Computed values

- Σ31 (7-32)[11-2] symmetric tilt grain boundary in bcc Nb: DFT (PBEsol) (remark: not checked against measurements) work of separation 4.19 J/m^2